Computed values

Calculations on BeS (No. 225) with r2SCAN meta-GGA yield an E_form of -0.6 eV per atom. Experiment gives BeS (sphalerite, F-43m) a formation enthalpy of -56.1 kcal/mol (powder). With LDA+SOC, we obtain for SrPdBr₆ (No. 148) (remark: doubtful: it includes the strain energy of another functional's geometry) an E_form of -1.2 eV per atom. Calculations on LiAlSi (F-43m) with r2SCAN meta-GGA yield an E_form of -0.3 eV per atom. Calculations on Ti4ZnSiC2 (P-6m2) with r2SCAN meta-GGA yield an E_form of -0.8 eV per atom. With HSE06+D3(BJ), we obtain for LiYTe₂ (No. 160) an E_form of -1.2 eV per atom. With HSE06 hybrid DFT, we obtain for TiPd₃Zn₂ (No. 123) (remark: doubtful: it includes the strain energy of another functional's geometry) an E_form of -0.7 eV per atom. Calculations on Mo7Cu (P4/mmm) with DFT (PBEsol) yield an E_form of 0.2 eV per atom. Calculations on AgHg2GaS4 (I-42m) with r²SCAN+D3(BJ)+SOC yield an E_form of -0.5 eV per atom.